Calculated properties

At the PBEsol level, Si: the Si(001) surface with 3 O added, structure 5391d0 shows a net change in energy since the start of -4.79 eV.